Calculations on a single Cu-for-Al substitution 4.2 Å under the mixed Al–Ru termination of RuAl(110) with rev-vdW-DF2 yield a height of Cu above the clean surface's top atoms of -4.23 Å, a displacement of Cu from the lattice site of 0.01 Å, a distance from Cu to the nearest Ru of 2.57 Å, a distance from Cu to the nearest Al of 2.98 Å, a Bader charge of Cu of 0.04 e and a largest displacement of a host atom of 0.02 Å.